Relaxed structures from a DFT study of these cases:
- an O vacancy with added H near the interface of amorphous Hf0.5Zr0.5O2 on amorphous SiO2
- an O vacancy near the interface of amorphous Hf0.5Zr0.5O2 on amorphous SiO2

They can include metastable forms and reference structures, such as a clean host or a free molecule. Learned potentials proposed many of the starting structures, and made any amorphous part.

A periodic cell (HHf20O149Si35Zr20, charge +3), relaxed in HSE06:
225
Lattice="11 0 0 0 11 0 0 0 24.4819" pbc="T T T"
O 6.974 3.65 0.104
Hf 7.989 7.342 0.063
Si 7.949 2.341 0.162
Zr 3.221 10.725 0.229
O 0.679 8.638 0.433
O 1.131 3.253 0.543
O 7.004 1.215 0.943
Hf 4.294 7.587 0.867
O 9.269 2.772 1.045
Zr 10.591 4.66 1.089
O 6.212 8.009 1.235
Hf 10.744 10.247 1.217
O 1.527 0.22 1.313
O 8.688 5.77 1.328
O 8.985 8.676 1.407
Zr 7.245 10.043 1.486
O 3.945 0.829 1.863
O 3.336 9.219 1.93
O 9.067 0.129 2.011
Zr 2.212 2.102 2.023
O 0.574 5.945 2.315
O 4.206 3.305 2.418
O 3.399 6.675 2.45
Hf 5.67 1.897 2.619
O 0.204 9.086 2.942
O 5.818 10.771 2.95
O 0.234 1.664 3.008
O 7.378 2.951 2.953
Hf 7.839 4.935 2.977
Hf 9.265 1.899 3.066
O 9.777 4.149 3.183
Hf 1.676 7.657 3.23
O 1.724 3.617 3.385
O 7.573 9.203 3.358
Zr 3.91 4.974 3.54
O 5.91 5.443 3.488
Zr 9.349 8.3 3.454
Zr 3.717 10.447 3.52
O 2.603 1.054 3.949
O 8.264 6.614 4.101
Zr 0.338 5.046 4.303
O 8.257 0.622 4.437
O 10.946 7.168 4.521
O 2.798 8.739 4.529
O 5.451 1.65 4.625
O 2.188 6.008 4.615
Hf 1.131 2.075 4.917
Zr 6.71 10.181 4.885
O 9.986 2.404 5.237
O 3.88 3.854 5.273
O 4.686 10.202 5.3
O 7.497 4.395 5.355
O 9.232 9.03 5.435
O 0.314 0.221 5.54
Zr 6.59 6.257 5.451
O 6.188 8.229 5.452
O 4.514 6.296 5.563
O 1.247 3.9 5.841
O 10.105 5.309 5.944
Zr 9.283 0.462 6.144
Hf 4.204 8.312 6.112
Hf 4.495 2.189 6.239
Zr 9.938 7.359 6.347
Zr 8.932 3.725 6.476
Hf 2.774 5.187 6.511
O 2.41 1.527 6.612
O 7.376 10.702 6.799
O 8.053 6.681 6.998
Zr 1.215 10.511 7.136
O 0.429 8.457 7.191
O 8.45 1.902 7.273
O 2.821 9.359 7.346
O 5.994 2.833 7.559
O 3.358 6.84 7.694
O 4.724 0.727 7.793
O 3.54 3.747 7.805
O 1.131 5.768 7.85
O 5.13 8.724 7.947
O 10.393 10.933 7.941
O 5.829 5.69 8.232
Zr 6.816 0.967 8.318
O 9.085 4.354 8.437
O 0.524 3.034 8.509
Zr 2.274 2.282 8.619
Hf 1.671 7.653 8.627
O 2.16 0.283 8.896
Hf 7.828 6.021 8.927
Hf 4.035 10.182 8.929
Hf 5.253 3.85 9.188
O 9.803 6.704 9.221
Zr 0.009 4.776 9.297
Hf 4.917 7.255 9.316
O 6.108 10.435 9.604
O 8.493 1.063 9.738
O 3.202 8.403 9.748
O 6.932 7.594 9.776
O 0.431 9.092 9.827
Zr 10.228 10.843 9.923
O 3.686 2.675 10.063
O 7.036 4.516 10.135
O 6.108 2.186 10.186
O 1.088 6.53 10.338
O 4.225 5.507 10.486
Hf 8.142 2.868 10.646
O 9.085 9.349 10.813
O 0.203 1.153 10.927
O 1.475 4.114 10.872
Zr 10.375 7.697 10.89
O 9.93 3.777 10.951
Zr 7.051 9.358 11.012
O 3.938 10.659 11.243
H 4.658 5.563 11.35
O 5.113 8.346 11.271
Hf 4.351 1.597 11.604
O 8.854 6.638 11.777
Hf 0.389 2.788 12.004
Hf 1.901 5.683 12.097
Si 4.158 9.296 12.171
O 7.161 10.905 12.223
O 2.579 2.055 12.496
O 8.098 2.342 12.5
O 0.49 7.085 12.678
O 2.818 8.716 12.867
O 7.171 8.155 12.979
O 5.593 1.84 13.057
Si 7.104 1.233 13.151
Si 8.299 6.977 13.233
O 3.436 5.984 13.291
O 0.882 4.456 13.419
O 5.109 9.684 13.452
O 0.401 1.879 13.778
Si 1.942 1.487 13.929
O 2.167 10.914 13.93
O 7.687 5.76 14.079
O 9.444 7.745 14.096
Si 0.013 7.45 14.228
Si 6.141 8.665 14.192
Si 2.256 9.372 14.281
Si 4.33 6.065 14.646
O 5.381 7.311 14.576
O 0.804 8.776 14.619
O 7.528 0.908 14.659
O 9.603 4.188 14.752
O 5.018 4.609 14.797
Si 0.161 4.603 14.925
O 2.759 2.185 15.094
O 0.336 6.205 15.176
Si 8.254 4.88 15.338
O 7.093 9.39 15.26
O 3.209 9.139 15.539
Si 7.741 10.809 15.807
O 7.159 3.838 15.906
O 3.539 6.317 16.038
Si 5.55 3.835 16.137
O 0.734 3.849 16.2
O 4.981 2.334 16.346
O 9.294 10.832 16.276
Si 3.441 1.886 16.531
O 8.678 5.886 16.525
O 3.197 0.357 16.912
O 0.375 1.317 16.99
Si 3.414 9.781 17.018
O 6.935 0.165 17.144
Si 0.978 2.783 17.408
O 4.957 4.624 17.429
Si 10.044 0.549 17.538
Si 4.274 6.096 17.482
O 4.92 9.588 17.472
O 2.581 2.73 17.608
O 5.548 7.059 17.692
Si 8.926 5.754 18.119
O 2.482 9.015 18.073
Si 6.199 10.203 18.193
O 9.177 1.688 18.312
O 8.886 4.212 18.53
O 10.283 6.512 18.529
O 3.203 6.471 18.624
O 7.072 8.919 18.647
O 10.343 10.442 18.675
O 0.27 3.212 18.792
Si 6.537 7.416 18.915
O 7.766 6.428 18.962
Si 9.698 2.984 19.143
Si 2.624 7.878 19.223
O 5.875 0.078 19.498
O 1.193 7.629 19.834
Si 10.668 7.196 19.941
Si 9.817 10.126 20.178
O 9.819 8.523 20.328
O 5.851 7.197 20.351
O 3.582 8.417 20.428
O 8.336 10.694 20.482
Si 6.894 0.378 20.709
O 9.478 2.844 20.744
O 7.039 1.967 20.879
O 10.46 6.113 21.14
O 10.82 10.861 21.23
Si 4.624 7.546 21.316
Si 8.173 2.769 21.695
O 3.836 6.238 21.837
O 6.202 10.811 22.048
O 7.636 4.236 22.091
O 0.996 7.492 22.626
O 5.282 8.384 22.562
Si 0.357 0.305 22.671
O 0.933 1.835 22.672
Si 10.636 6.555 22.686
O 5.092 4.174 22.85
O 2.506 4.082 22.891
Si 3.78 5.109 23.004
O 1.655 10.259 23.02
O 8.412 1.995 23.125
O 9.377 7.396 23.197
Si 6.047 9.684 23.151
Si 6.589 4.574 23.28
Si 1.881 2.774 23.602
Si 1.527 8.652 23.568
O 6.707 6.105 23.699
O 10.794 5.344 23.765
O 10.369 0.009 23.889
O 7.449 9.333 23.898
O 3.094 8.613 23.989
O 2.987 1.776 24.267
O 3.839 5.905 24.408
O 5.196 10.253 24.43

A periodic cell (HHf20O149Si35Zr20, charge +3), relaxed in HSE06:
225
Lattice="11 0 0 0 11 0 0 0 24.4819" pbc="T T T"
Si 7.952 2.344 0.148
O 6.973 3.647 0.091
Hf 7.993 7.337 0.061
Zr 3.231 10.741 0.195
O 0.666 8.664 0.414
O 1.136 3.253 0.525
Hf 4.301 7.604 0.831
O 7.008 1.221 0.932
O 9.275 2.772 1.026
Zr 10.597 4.656 1.077
O 6.219 8.011 1.215
Hf 10.756 10.279 1.214
O 1.551 0.23 1.28
O 8.697 5.785 1.349
O 8.991 8.681 1.389
Zr 7.247 10.044 1.468
O 3.958 0.845 1.833
O 3.34 9.225 1.905
O 9.057 0.125 1.997
Zr 2.22 2.104 2.001
O 0.602 5.934 2.289
O 4.221 3.33 2.409
O 3.426 6.686 2.428
Hf 5.679 1.911 2.588
O 7.387 2.972 2.939
O 0.219 9.096 2.919
O 5.823 10.767 2.924
O 0.228 1.615 2.972
Hf 9.265 1.897 3.047
Hf 7.872 4.952 3.015
O 9.8 4.141 3.172
Hf 1.688 7.658 3.197
O 7.57 9.189 3.338
O 1.683 3.58 3.372
Zr 9.358 8.308 3.419
Zr 3.972 5.01 3.534
O 5.953 5.471 3.507
Zr 3.734 10.447 3.49
O 2.612 1.048 3.914
O 8.313 6.631 4.149
Zr 0.367 5.036 4.282
O 8.254 0.625 4.417
O 10.972 7.17 4.475
O 2.811 8.731 4.502
O 5.469 1.639 4.585
O 2.213 5.993 4.592
Hf 1.136 2.055 4.887
Zr 6.712 10.174 4.86
O 10.006 2.388 5.211
O 3.89 3.83 5.228
O 4.693 10.199 5.28
O 7.552 4.404 5.357
O 6.193 8.216 5.444
O 9.259 9.069 5.396
O 0.324 0.196 5.51
O 4.53 6.268 5.538
Zr 6.61 6.252 5.512
O 1.262 3.878 5.84
O 10.151 5.314 5.937
Zr 9.297 0.435 6.111
Hf 4.199 8.293 6.085
Hf 4.508 2.167 6.196
Zr 9.95 7.369 6.281
Zr 8.984 3.709 6.468
Hf 2.795 5.161 6.486
O 2.414 1.485 6.568
O 7.38 10.691 6.775
O 8.107 6.723 6.997
Zr 1.223 10.483 7.107
O 0.446 8.416 7.175
O 8.486 1.885 7.252
O 2.847 9.366 7.316
O 6.034 2.797 7.485
O 3.341 6.861 7.613
O 3.586 3.699 7.734
O 4.715 0.732 7.798
O 1.193 5.711 7.918
O 5.139 8.685 7.935
O 10.405 10.918 7.916
O 5.907 5.688 8.12
Zr 6.84 0.953 8.295
O 9.14 4.349 8.423
Zr 2.324 2.23 8.559
O 0.592 3.017 8.604
Hf 1.668 7.626 8.637
O 2.16 0.249 8.88
Hf 7.862 6.023 8.905
Hf 4.051 10.156 8.903
Hf 5.31 3.829 9.109
Zr 0.038 4.778 9.337
O 9.823 6.681 9.259
Hf 4.917 7.212 9.289
O 6.125 10.416 9.578
O 8.512 1.069 9.716
O 3.208 8.369 9.719
O 6.927 7.553 9.784
O 0.427 9.088 9.813
Zr 10.243 10.842 9.904
O 3.697 2.678 10.021
O 6.131 2.175 10.143
O 7.066 4.503 10.076
O 4.135 5.395 10.124
H 3.26 4.981 10.156
O 1.089 6.561 10.403
Hf 8.173 2.865 10.627
O 9.073 9.363 10.792
O 0.202 1.137 10.944
Zr 10.358 7.716 10.903
O 9.975 3.764 10.962
O 1.558 4.199 10.959
Zr 7.036 9.338 11.003
O 5.09 8.34 11.248
O 3.929 10.654 11.215
Hf 4.364 1.595 11.563
O 8.851 6.669 11.823
Hf 0.459 2.78 11.993
Si 4.129 9.288 12.148
O 7.133 10.895 12.208
Hf 1.8 5.758 12.258
O 2.598 2.048 12.489
O 8.087 2.335 12.473
O 0.397 7.154 12.741
O 2.776 8.717 12.844
O 5.583 1.844 13.029
O 7.127 8.154 12.986
Si 7.091 1.231 13.127
Si 8.263 6.993 13.269
O 3.337 6.033 13.411
O 5.064 9.677 13.439
O 0.791 4.471 13.469
O 0.422 1.88 13.761
Si 1.961 1.483 13.927
O 2.18 10.912 13.93
O 7.66 5.763 14.104
O 9.367 7.781 14.178
Si 6.1 8.674 14.194
Si 10.936 7.503 14.3
Si 2.235 9.369 14.276
O 7.514 0.922 14.639
O 5.355 7.324 14.615
Si 4.295 6.09 14.716
O 0.772 8.812 14.655
O 9.554 4.19 14.846
O 4.972 4.627 14.853
Si 0.103 4.626 14.985
O 2.757 2.188 15.099
O 0.279 6.235 15.216
O 7.057 9.414 15.247
Si 8.201 4.904 15.387
O 3.191 9.117 15.53
Si 7.72 10.825 15.79
O 7.117 3.857 15.955
O 3.53 6.343 16.121
Si 5.511 3.841 16.183
O 0.731 3.871 16.231
O 9.274 10.838 16.258
O 4.964 2.331 16.371
Si 3.427 1.873 16.54
O 8.61 5.934 16.561
O 3.189 0.337 16.898
O 0.353 1.323 16.976
Si 3.415 9.762 17.005
O 6.92 0.183 17.131
Si 0.964 2.779 17.418
O 4.929 9.569 17.436
Si 10.02 0.557 17.521
O 4.921 4.608 17.489
O 2.564 2.705 17.621
Si 4.273 6.094 17.552
O 5.568 7.033 17.736
Si 8.913 5.777 18.143
O 2.5 9.008 18.081
Si 6.195 10.201 18.169
O 9.15 1.7 18.289
O 8.885 4.227 18.521
O 10.284 6.527 18.523
O 7.086 8.928 18.621
O 3.219 6.48 18.704
O 10.319 10.454 18.663
O 0.255 3.196 18.805
Si 6.555 7.434 18.943
O 7.785 6.446 19.035
Si 9.677 2.984 19.132
Si 2.625 7.898 19.257
O 5.853 0.067 19.477
O 1.18 7.666 19.84
Si 10.66 7.213 19.938
Si 9.797 10.137 20.168
O 9.801 8.534 20.322
O 5.861 7.267 20.378
O 3.567 8.449 20.47
O 8.314 10.701 20.468
Si 6.865 0.369 20.694
O 9.445 2.833 20.728
O 7.001 1.957 20.878
O 10.459 6.122 21.13
O 10.795 10.876 21.219
Si 4.616 7.564 21.336
Si 8.144 2.761 21.682
O 3.839 6.235 21.815
O 6.171 10.779 22.023
O 7.614 4.23 22.073
O 0.926 1.849 22.648
O 0.994 7.494 22.623
O 5.268 8.362 22.612
Si 0.345 0.32 22.655
Si 10.633 6.558 22.678
O 2.495 4.095 22.868
O 5.081 4.175 22.851
Si 3.772 5.115 22.989
O 1.643 10.272 22.992
O 8.399 1.989 23.109
O 9.374 7.397 23.187
Si 6.051 9.676 23.152
Si 6.58 4.572 23.272
Si 1.88 2.782 23.577
Si 1.515 8.67 23.552
O 6.711 6.1 23.695
O 10.786 5.343 23.753
O 10.37 0.036 23.885
O 7.46 9.336 23.882
O 3.083 8.637 23.969
O 2.995 1.786 24.229
O 3.824 5.921 24.385
O 5.211 10.256 24.433

A periodic cell (HHf20O149Si35Zr20, charge +2, net moment 1 μB), relaxed in HSE06:
225
Lattice="11 0 0 0 11 0 0 0 24.4819" pbc="T T T"
O 6.967 3.698 0.063
Hf 7.967 7.373 0.081
Si 7.942 2.397 0.153
Zr 3.217 10.766 0.232
O 0.665 8.683 0.416
O 1.117 3.293 0.556
O 6.998 1.277 0.935
Hf 4.268 7.606 0.911
O 9.256 2.833 1.039
Zr 10.574 4.703 1.125
O 6.185 8.023 1.21
Hf 10.738 10.288 1.213
O 1.523 0.258 1.295
O 8.992 8.747 1.362
O 8.66 5.89 1.456
Zr 7.252 10.106 1.469
O 3.937 0.875 1.86
O 3.32 9.245 1.944
O 9.059 0.184 1.975
Zr 2.204 2.136 2.034
O 0.626 5.921 2.312
O 4.209 3.36 2.467
O 3.409 6.709 2.519
Hf 5.666 1.944 2.625
O 0.199 9.103 2.922
O 5.812 10.798 2.912
O 0.223 1.703 2.987
O 7.363 3.03 2.954
Hf 9.254 1.956 3.055
Hf 7.84 5.005 3.131
O 9.784 4.193 3.195
Hf 1.665 7.678 3.287
O 7.547 9.179 3.303
O 1.742 3.621 3.439
Zr 9.337 8.287 3.385
Zr 3.694 10.478 3.515
Zr 3.914 5.012 3.635
O 5.909 5.508 3.609
O 2.551 1.051 3.906
Zr 0.376 5.036 4.337
O 8.299 6.671 4.282
O 8.208 0.658 4.354
O 10.926 7.142 4.442
O 5.415 1.664 4.599
O 2.698 8.808 4.602
O 2.187 6.015 4.681
Zr 6.689 10.171 4.834
Hf 1.135 2.076 4.934
O 9.988 2.447 5.201
O 4.679 10.191 5.245
O 9.279 9.083 5.307
O 3.945 3.918 5.384
O 7.544 4.44 5.388
O 6.175 8.237 5.492
O 0.28 0.269 5.553
Zr 6.524 6.274 5.617
O 4.464 6.372 5.637
O 1.28 3.886 5.899
O 10.155 5.322 5.987
Zr 9.228 0.468 6.07
Zr 9.825 7.343 6.241
Hf 4.174 8.402 6.203
Hf 4.554 2.183 6.278
O 2.527 1.594 6.534
Zr 8.966 3.735 6.523
Hf 2.799 5.189 6.625
O 7.336 10.738 6.694
Zr 0.907 10.163 7.039
O 8.057 6.721 7.064
O 0.47 8.142 7.126
O 8.48 1.902 7.249
O 2.773 9.525 7.483
O 4.888 0.6 7.616
O 6.02 2.861 7.567
O 3.389 6.903 7.74
O 9.942 10.412 7.728
O 3.508 3.729 7.999
O 1.255 5.673 8.007
O 5.145 8.787 7.966
O 5.873 5.745 8.204
Zr 6.841 0.972 8.271
Zr 2.058 2.169 8.42
O 0.342 3.062 8.492
O 9.041 4.368 8.459
O 1.078 0.394 8.588
Hf 1.728 7.62 8.727
Hf 7.858 6.032 8.993
Hf 4.106 10.325 9.042
Hf 5.271 3.917 9.216
O 9.834 6.655 9.321
Hf 4.959 7.34 9.349
Zr 0.001 4.768 9.363
O 3.383 1.275 9.632
O 6.153 10.461 9.626
O 8.502 1.106 9.707
O 0.468 9.04 9.727
Zr 10.289 10.867 9.716
O 6.978 7.632 9.789
O 3.264 8.482 9.787
O 6.026 2.2 10.128
O 7.034 4.544 10.187
O 4.222 5.589 10.444
O 1.143 6.551 10.422
Hf 8.114 2.857 10.68
O 9.166 9.381 10.758
O 1.472 4.074 10.878
Zr 10.418 7.733 10.924
O 0.067 1.113 11
O 9.893 3.761 11.009
Zr 7.135 9.377 11.021
H 4.634 5.585 11.32
O 5.196 8.336 11.326
O 4.033 10.628 11.328
Hf 4.269 1.695 11.469
O 8.899 6.663 11.804
Hf 0.369 2.732 12.017
Hf 1.918 5.641 12.127
Si 4.241 9.294 12.23
O 7.266 10.853 12.28
O 2.523 2.084 12.467
O 7.983 2.353 12.533
O 0.528 7.077 12.721
O 2.883 8.702 12.903
O 5.504 1.674 12.976
O 7.229 8.152 13.021
Si 7.037 1.187 13.162
O 3.476 5.963 13.293
Si 8.348 6.975 13.265
O 0.89 4.445 13.448
O 5.165 9.659 13.536
O 0.412 1.873 13.821
Si 1.961 1.49 13.921
O 2.192 10.917 13.942
O 7.732 5.743 14.09
O 9.486 7.73 14.148
Si 6.199 8.636 14.235
Si 0.059 7.443 14.265
Si 2.296 9.373 14.287
Si 4.369 6.047 14.645
O 5.443 7.272 14.609
O 0.847 8.774 14.648
O 7.434 0.906 14.695
O 9.631 4.177 14.813
O 5.048 4.587 14.812
Si 0.19 4.598 14.952
O 2.801 2.189 15.077
O 0.372 6.197 15.218
O 7.143 9.358 15.32
Si 8.279 4.883 15.365
O 3.244 9.135 15.552
Si 7.737 10.812 15.826
O 7.186 3.847 15.95
O 3.562 6.304 16.031
O 0.774 3.849 16.228
Si 5.575 3.829 16.158
O 9.3 10.884 16.261
O 5.014 2.326 16.362
Si 3.47 1.882 16.517
O 8.684 5.914 16.541
O 3.218 0.357 16.906
O 0.403 1.317 17.009
Si 3.428 9.782 17.022
O 6.964 0.141 17.193
Si 1.016 2.779 17.424
O 4.966 4.619 17.444
Si 10.053 0.569 17.534
Si 4.281 6.092 17.481
O 4.923 9.585 17.511
O 2.619 2.719 17.609
O 5.553 7.053 17.711
Si 8.941 5.779 18.131
O 2.472 9.022 18.065
Si 6.205 10.19 18.231
O 9.204 1.713 18.323
O 8.946 4.235 18.528
O 10.283 6.561 18.544
O 3.197 6.474 18.611
O 7.059 8.903 18.713
O 10.331 10.449 18.667
O 0.317 3.206 18.816
Si 6.53 7.393 18.947
O 7.768 6.413 18.986
Si 9.739 3.002 19.152
Si 2.627 7.885 19.209
O 5.875 0.085 19.523
O 1.209 7.635 19.85
Si 10.677 7.224 19.962
Si 9.827 10.157 20.181
O 5.834 7.142 20.373
O 3.603 8.437 20.393
O 9.841 8.557 20.353
O 8.344 10.717 20.49
Si 6.906 0.409 20.717
O 9.503 2.875 20.751
O 7.063 1.999 20.853
O 10.452 6.144 21.159
O 10.836 10.91 21.214
Si 4.615 7.572 21.317
Si 8.184 2.805 21.684
O 3.792 6.299 21.871
O 7.627 4.27 22.051
O 6.219 10.877 22.071
O 5.276 8.45 22.524
O 0.986 7.52 22.634
Si 0.366 0.34 22.665
O 0.935 1.874 22.675
Si 10.614 6.598 22.707
O 5.08 4.231 22.819
O 2.491 4.127 22.905
Si 3.764 5.152 23.021
O 1.665 10.291 23.006
O 8.415 2.04 23.118
Si 6.584 4.617 23.242
O 9.356 7.443 23.204
Si 6.037 9.73 23.15
Si 1.869 2.816 23.617
Si 1.528 8.685 23.568
O 6.72 6.145 23.656
O 10.749 5.39 23.791
O 10.372 0.041 23.873
O 7.433 9.365 23.898
O 3.093 8.638 24.001
O 2.984 1.822 24.268
O 3.836 5.925 24.436
O 5.189 10.307 24.423

A periodic cell (HHf20O149Si35Zr20, charge +1), relaxed in HSE06:
225
Lattice="11 0 0 0 11 0 0 0 24.4819" pbc="T T T"
O 7.049 3.712 0.089
Hf 8.018 7.373 0.136
Si 8.006 2.4 0.203
Zr 3.289 10.76 0.277
O 0.764 8.695 0.474
O 1.191 3.3 0.577
Hf 4.317 7.591 0.94
O 7.048 1.281 0.959
O 9.31 2.831 1.105
Zr 10.62 4.679 1.166
O 6.229 8.012 1.228
O 1.581 0.258 1.327
Hf 10.793 10.296 1.266
O 9.043 8.757 1.385
O 8.7 5.902 1.531
Zr 7.287 10.115 1.488
O 3.98 0.88 1.917
O 3.408 9.264 1.944
O 9.088 0.172 1.998
Zr 2.233 2.126 2.091
O 0.654 5.91 2.333
O 4.227 3.364 2.53
O 3.432 6.698 2.526
Hf 5.686 1.948 2.728
O 0.239 1.626 3.022
O 7.396 3.021 3.01
O 0.222 9.096 2.96
O 5.859 10.805 2.954
Hf 9.28 1.928 3.107
O 9.82 4.17 3.246
Hf 7.885 4.994 3.212
Hf 1.676 7.652 3.306
O 7.556 9.133 3.299
Zr 9.355 8.269 3.404
O 1.702 3.586 3.457
Zr 3.725 10.472 3.555
Zr 3.958 5.028 3.69
O 5.952 5.492 3.663
O 2.569 1.038 3.972
O 8.211 0.614 4.375
Zr 0.389 5.023 4.376
O 8.342 6.661 4.356
O 10.937 7.13 4.465
O 2.741 8.784 4.58
O 5.364 1.687 4.671
O 2.201 6.013 4.684
Zr 6.716 10.101 4.861
Hf 1.138 2.036 5.001
O 10.002 2.377 5.218
O 9.268 9.087 5.315
O 4.719 10.159 5.257
O 3.915 3.903 5.404
O 7.617 4.425 5.448
O 6.178 8.182 5.519
O 0.301 0.212 5.647
Zr 6.533 6.228 5.701
O 4.481 6.322 5.654
O 1.279 3.9 5.882
Zr 9.231 0.403 6.09
O 10.175 5.32 6.07
Hf 4.162 8.375 6.218
Zr 9.819 7.329 6.264
Hf 4.471 2.187 6.377
Zr 9.034 3.661 6.589
Hf 2.777 5.171 6.645
O 2.456 1.632 6.652
O 7.328 10.673 6.726
O 8.054 6.756 7.117
O 8.41 1.851 7.213
O 0.479 8.077 7.166
Zr 0.896 10.124 7.167
O 2.815 9.652 7.422
O 4.89 0.553 7.604
O 3.237 6.98 7.613
O 5.951 2.864 7.653
O 9.884 10.357 7.766
O 3.458 3.69 8.005
O 5.108 8.731 7.999
O 0.081 3.024 8.149
O 1.263 5.546 8.09
O 5.841 5.728 8.178
Zr 6.8 0.942 8.261
O 8.852 4.271 8.521
Zr 1.883 2.229 8.556
O 0.999 0.407 8.694
Hf 1.655 7.464 8.822
Hf 7.818 6.038 9.02
Hf 4.049 10.31 9.021
Hf 5.175 3.99 9.254
Zr 10.854 4.632 9.295
O 9.816 6.506 9.351
Hf 4.889 7.314 9.416
O 3.377 1.286 9.606
O 8.414 1.124 9.71
O 0.421 8.948 9.683
O 6.084 10.463 9.671
O 3.188 8.452 9.755
Zr 10.166 10.787 9.752
O 6.918 7.588 9.865
O 3.935 5.615 10.133
O 5.905 2.262 10.206
O 6.931 4.597 10.238
O 1.472 3.597 10.407
O 1.151 6.321 10.574
Hf 8.007 2.888 10.669
O 9.073 9.296 10.72
O 9.866 3.687 10.963
Zr 10.408 7.693 11.001
O 10.927 0.967 11.081
H 3.959 3.575 11.09
Zr 7.063 9.353 11.069
O 5.116 8.31 11.36
O 3.908 10.571 11.36
Hf 4.232 1.607 11.475
Hf 2.524 5.131 11.547
Hf 0.319 2.639 11.966
O 8.958 6.652 11.989
O 7.325 10.88 12.246
Si 4.187 9.272 12.293
O 2.448 1.973 12.431
O 7.882 2.407 12.529
O 0.373 7.844 12.675
O 5.452 1.573 12.991
Si 7.015 1.178 13.148
O 1.002 4.386 13.071
O 3.491 5.86 13.102
O 7.261 8.204 13.082
O 2.934 8.665 13.106
Si 8.393 7.053 13.424
O 5.214 9.72 13.493
O 0.364 1.881 13.811
Si 1.901 1.447 13.914
O 2.07 10.874 14.007
Si 0.064 7.625 14.236
Si 6.163 8.656 14.247
O 7.713 5.86 14.262
O 9.652 4.183 14.383
O 9.46 7.803 14.391
Si 0.24 4.599 14.544
Si 4.326 6.023 14.475
O 5.354 7.296 14.496
Si 2.323 9.368 14.454
O 7.441 0.892 14.672
O 5.071 4.599 14.704
O 0.446 6.174 14.795
O 2.803 2.173 15.007
O 0.957 8.719 15.002
Si 8.399 4.77 15.256
O 7.039 9.371 15.399
O 3.382 9.319 15.666
O 7.221 3.808 15.845
O 3.478 6.285 15.845
O 0.713 3.882 15.905
Si 7.655 10.837 15.856
Si 5.606 3.905 16.076
O 4.941 2.455 16.389
O 9.198 10.904 16.362
Si 3.392 2.005 16.502
O 9.107 5.474 16.519
O 0.288 1.45 16.941
O 3.085 0.518 17.015
O 6.814 0.268 17.153
Si 0.886 2.955 17.216
Si 3.349 9.947 17.156
O 5.075 4.826 17.315
Si 4.207 6.206 17.3
O 2.486 2.928 17.476
Si 10.001 0.665 17.557
O 5.318 7.353 17.552
O 4.753 9.842 17.862
Si 8.92 5.725 18.095
O 2.354 9.081 18.083
O 9.146 1.811 18.349
Si 6.163 10.379 18.312
O 3.098 6.488 18.442
O 7.607 6.555 18.352
O 0.15 3.478 18.566
O 10.182 6.556 18.631
Si 6.431 7.534 18.711
O 7.009 9.046 18.664
O 10.381 10.588 18.705
O 8.707 4.336 18.875
Si 2.59 7.874 19.149
Si 9.684 3.105 19.173
O 5.994 0.284 19.614
O 1.211 7.572 19.856
Si 10.666 7.232 20.002
O 5.887 7.14 20.186
Si 9.908 10.217 20.212
O 3.621 8.366 20.313
O 9.89 8.613 20.348
O 8.437 10.777 20.556
Si 7.029 0.513 20.809
O 9.672 2.873 20.79
O 7.209 2.096 20.949
O 10.447 6.18 21.222
Si 4.707 7.559 21.206
O 10.942 10.914 21.254
Si 8.368 2.862 21.758
O 3.942 6.28 21.834
O 7.817 4.33 22.128
O 6.335 10.96 22.147
O 5.378 8.503 22.364
Si 0.456 0.342 22.712
O 1.027 1.875 22.715
O 1.044 7.517 22.682
O 5.208 4.226 22.799
Si 10.66 6.614 22.768
O 2.609 4.116 22.919
Si 3.888 5.148 23.003
Si 6.105 9.732 23.13
O 1.749 10.287 23.051
O 8.561 2.075 23.183
Si 6.696 4.632 23.264
O 9.426 7.481 23.277
Si 1.607 8.679 23.61
Si 1.968 2.82 23.653
O 6.785 6.165 23.669
O 10.784 5.389 23.835
O 10.454 0.035 23.91
O 7.475 9.343 23.913
O 3.179 8.613 24.006
O 3.068 1.818 24.308
O 3.941 5.923 24.415
O 5.239 10.28 24.407
